Calculated properties

We ran DFT-r2SCAN on WPd6Pt2 (C2/m) and found that its theoretical bandgap is 0.00 eV.
When C22H40N10O8 (P-1) is calculated with r2SCAN+rVV10 shifted to the HSE06 gap, the optical absorption edge at 1 μm⁻¹ (direct transitions only) is 4.91 eV, the theoretical blueshift of the absorption onset from the bandgap is 0.00 eV, the optical absorption edge at 10 μm⁻¹ (direct transitions only) is 4.93 eV, the α_dir(589 nm) is 0.00 per μm and the ideal solar cell efficiency for a 0.5 μm thick absorber with direct absorption only is 0.0 %.